* Y2CrZnC (P4/mmm): r²SCAN bare Drude plasma energy 2.92 eV, smallest principal Drude plasma energy ħω_p 2.70 eV, lowest plasmon energy 14.21 eV, solar absorptance of an opaque sample 53 %, visible light transmission (VLT) through a 10 nm film 27 %, hyperbolic window width 0.00 eV
* tetragonal Hf₂TaZn (P4/mmm, #123): r²SCAN bare Drude plasma energy 5.00 eV, smallest principal Drude plasma energy ħω_p 2.72 eV, lowest plasmon energy 18.03 eV, solar absorptance of an opaque sample 43 %, visible light transmission (VLT) through a 10 nm film 23 %, hyperbolic window width 0.00 eV
* B2 NiAl: r²SCAN bare Drude plasma energy 7.29 eV, lowest plasmon energy 18.15 eV, solar absorptance of an opaque sample 37 %, visible light transmission (VLT) through a 10 nm film 43 %, average interband ε₂ between 800 and 2500 nm 2.4
* monoclinic Ca₂Cu₂Ga (C2/c, #15): r²SCAN bare Drude plasma energy 3.59 eV, smallest principal Drude plasma energy ħω_p 2.91 eV, lowest plasmon energy 11.68 eV, quasi-static Q_LSPR (−ε1/ε2) at 633 nm 0.80, solar absorptance of an opaque sample 33 %, visible light transmission (VLT) through a 10 nm film 36 %
* Hf2FeRu (P4/mmm): r²SCAN bare Drude plasma energy 3.60 eV, smallest principal Drude plasma energy ħω_p 3.22 eV, lowest plasmon energy 12.97 eV, solar absorptance of an opaque sample 47 %, visible light transmission (VLT) through a 10 nm film 22 %, hyperbolic window width 0.00 eV
* hexagonal LaPd₂Zn₃ (P6/mmm, #191): r²SCAN bare Drude plasma energy 5.57 eV, smallest principal Drude plasma energy ħω_p 4.35 eV, quasi-static Q_LSPR (−ε1/ε2) at 633 nm 1.1, solar absorptance of an opaque sample 33 %, visible light transmission (VLT) through a 10 nm film 47 %, average interband ε₂ between 800 and 2500 nm 31
* rhombohedral BaCaNiZn (R3m, #160): r2SCAN+rVV10 bare Drude plasma energy 2.90 eV, smallest principal Drude plasma energy ħω_p 2.71 eV, lowest plasmon energy 7.39 eV, quasi-static Q_LSPR (−ε1/ε2) at 633 nm 0.76, solar absorptance of an opaque sample 37 %, visible light transmission (VLT) through a 10 nm film 41 %
* tetragonal Nb₅W₄Al (P4/mmm, #123): r²SCAN bare Drude plasma energy 4.48 eV, smallest principal Drude plasma energy ħω_p 3.11 eV, lowest plasmon energy 15.24 eV, quasi-static Q_LSPR (−ε1/ε2) at 633 nm 0.13, solar absorptance of an opaque sample 36 %, visible light transmission (VLT) through a 10 nm film 17 %
* tetragonal NdCu₂Si₂ (I4/mmm, #139): r²SCAN bare Drude plasma energy 5.26 eV, lowest plasmon energy 15.73 eV, solar absorptance of an opaque sample 46 %, visible light transmission (VLT) through a 10 nm film 27 %, hyperbolic window width 0.00 eV, average interband ε₂ between 800 and 2500 nm 15
* orthorhombic Pd₄PtZn₃ (Pmmm, #47): r²SCAN bare Drude plasma energy 5.36 eV, smallest principal Drude plasma energy ħω_p 4.66 eV, quasi-static Q_LSPR (−ε1/ε2) at 633 nm 0.38, solar absorptance of an opaque sample 35 %, visible light transmission (VLT) through a 10 nm film 24 %, hyperbolic window width 0.00 eV
* NdNi4Cd (F-43m): r²SCAN bare Drude plasma energy 3.17 eV, lowest plasmon energy 11.51 eV, quasi-static Q_LSPR (−ε1/ε2) at 633 nm 0.47, solar absorptance of an opaque sample 39 %, visible light transmission (VLT) through a 10 nm film 28 %, average interband ε₂ between 800 and 2500 nm 49
* La2RhSn4 (Amm2): r²SCAN bare Drude plasma energy 3.39 eV, smallest principal Drude plasma energy ħω_p 2.19 eV, lowest plasmon energy 12.80 eV, solar absorptance of an opaque sample 48 %, visible light transmission (VLT) through a 10 nm film 29 %, hyperbolic window width 0.00 eV
* orthorhombic Sr₂Pd₂Ga (Immm, #71): r²SCAN bare Drude plasma energy 3.87 eV, smallest principal Drude plasma energy ħω_p 1.75 eV, lowest plasmon energy 7.14 eV, quasi-static Q_LSPR (−ε1/ε2) at 633 nm 0.68, solar absorptance of an opaque sample 39 %, visible light transmission (VLT) through a 10 nm film 45 %
* monoclinic La₃Au₂Sn₄ (C2/m, #12): r²SCAN bare Drude plasma energy 2.50 eV, smallest principal Drude plasma energy ħω_p 1.97 eV, lowest plasmon energy 12.21 eV, solar absorptance of an opaque sample 49 %, visible light transmission (VLT) through a 10 nm film 28 %, hyperbolic window width 0.00 eV
* orthorhombic BaSr₅In₆ (Cmmm, #65): r²SCAN bare Drude plasma energy 4.63 eV, smallest principal Drude plasma energy ħω_p 3.76 eV, lowest plasmon energy 9.87 eV, quasi-static Q_LSPR (−ε1/ε2) at 633 nm 0.56, solar absorptance of an opaque sample 35 %, visible light transmission (VLT) through a 10 nm film 33 %
* tetragonal LaAu₄Ga₄ (P4₂/nmc, #137): r²SCAN bare Drude plasma energy 4.58 eV, smallest principal Drude plasma energy ħω_p 3.92 eV, lowest plasmon energy 12.21 eV, quasi-static Q_LSPR (−ε1/ε2) at 633 nm 0.32, solar absorptance of an opaque sample 33 %, visible light transmission (VLT) through a 10 nm film 18 %